First-principles data

Formula	Symmetry	Case	Theory	Remark	e²qQ/h of ⁴⁷Ti [MHz]	η
rutile TiO2	P42/mnm	Cr on Ti's site, charge -1, spin 3/2, about D2h symmetry, nucleus: Ti with 6 O at 1.93 to 2.02 Å, 3.54 Å from the atom with the most spin, mean of 4 alike	HSE06	not checked against measurements	-15.8	0.05